First-principles data

NiCo<sub>3</sub>Si<sub>8</sub> (Pm-3m, #221) was studied in r²SCAN, where its density equals 5.06 g/cm³, its energy above competing phases equals -10 meV/atom, its cohesive energy equals 5.10 eV/atom and its states at Fermi level equals 0.26 per eV per atom.
Within r2SCAN+U, MgCu<sub>5</sub>O<sub>8</sub> (I-4m2, #119) is found to have a density of 5.54 g/cm³ and an energy above competing phases of 95 meV/atom.
IrSbS<sub>3</sub> (Pnma, #62) was studied in r²SCAN, where its density equals 6.76 g/cm³, its energy above competing phases equals 29 meV/atom and its cohesive energy equals 4.14 eV/atom.
HfCdN<sub>2</sub> (I-42d, #122) was studied in r2SCAN+rVV10, where its density equals 8.60 g/cm³, its energy above competing phases equals 177 meV/atom and its cohesive energy equals 5.37 eV/atom.
Al<sub>4</sub>GaAg<sub>3</sub> (R-3m, #166) was studied in r²SCAN, where its density equals 6.29 g/cm³, its energy above competing phases equals 51 meV/atom, its cohesive energy equals 3.21 eV/atom and its states at Fermi level equals 0.31 per eV per atom.
SnAlGaNaAs<sub>3</sub> (R3m, #160) was studied in r²SCAN, where its density equals 4.40 g/cm³, its energy above competing phases equals 23 meV/atom and its cohesive energy equals 3.23 eV/atom.
Experiment gives Ge3N4 (P31c) a density of 5.25 g/cm³ (α). α-trigermanium tetranitride was studied in r²SCAN, where its density equals 5.24 g/cm³, its energy above competing phases equals -155 meV/atom and its cohesive energy equals 4.56 eV/atom.
Within r²SCAN, MnCuAs (copper manganese arsenide) (Pnma, #62) is found to have a density of 7.06 g/cm³, an energy above competing phases of 49 meV/atom and a cohesive energy of 3.58 eV/atom.
SnTi<sub>2</sub>CaO<sub>6</sub> (Pmc2<sub>1</sub>, #26) was studied in r²SCAN, where its density equals 4.87 g/cm³, its energy above competing phases equals 72 meV/atom and its cohesive energy equals 6.11 eV/atom.
Within r²SCAN, AlSi<sub>3</sub>O<sub>2</sub>N<sub>4</sub>H (Amm2, #38) is found to have a density of 3.05 g/cm³ and an energy above competing phases of 125 meV/atom.
Within r²SCAN, cubic TaSrO<sub>3</sub> is found to have a density of 8.02 g/cm³, an energy above competing phases of 74 meV/atom, a cohesive energy of 6.78 eV/atom and a states at Fermi level of 0.22 per eV per atom.
In<sub>4</sub>LaTlI<sub>8</sub> (I-4, #82) was studied in r2SCAN+rVV10, where its density equals 5.63 g/cm³, its energy above competing phases equals 40 meV/atom and its cohesive energy equals 2.93 eV/atom.